r2SCAN ΔSCF on r2SCAN+rVV10 geometries predicts that a Sn atom (in a molecule with no bond to the surface; bonded to 4 N) of intact adsorbed Sn(NMe2)4 on (101) face of alpha-cristobalite SiO2 with 2.4 O-bound trimethylsilyl groups and 2.4 OH groups per square nanometre (coverage 0.61 per nm²) (remark: not checked against measurements; one of several forms of this termination; at best metastable, as a reacted form is lower) has a core-level Sn 3d5/2 binding-energy shift (relative to Sn bonded to 4 N in gaseous Sn(NMe2)4) of -0.27 eV, an initial-state part of the Sn 3d5/2 shift (relative to Sn bonded to 4 N in gaseous Sn(NMe2)4) of 0.42 eV and a final-state (screening) part of the Sn 3d5/2 shift (relative to Sn bonded to 4 N in gaseous Sn(NMe2)4) of -0.69 eV.
HSE06 ΔSCF on r2SCAN+rVV10 geometries gives a Sn atom (in I3Sn; bonded to 3 I, and to 2 O of the surface) of the adsorbed product of the step O-H* + SnI4 → O-SnI3* + HI on (0001) face of wurtzite-structure ZnO after hydroxylation, carrying 5.6 OH bridges per nm² (coverage 0.92 per nm²) (remark: not checked against measurements; the slab has an unscreened polarization field; the product may have lower forms; less sure, as electrons probably drifted into a level that the hole pulls down) a core-level Sn 3d5/2 binding-energy shift (relative to Sn bonded to 4 I in gaseous SnI4) of -3.36 eV.
PBEsol ΔSCF on r2SCAN+rVV10 geometries predicts that a surface Sn atom (bonded to 5 O, and to O of the adsorbate; 1.9 Å below the adsorbate-free surface's top heavy atom) beside the adsorbed product of the step OH* + H2O2 → OOH* + H2O on rutile SnO2(110) hydroxylated to 4.7 terminal OH and 4.7 bridging OH per nm² (coverage 0.78 per nm²) (remark: its lab check passed, but had no case like this; the product may have lower forms) has a core-level Sn 3d5/2 binding-energy shift (relative to the substrate's own line) of -0.02 eV.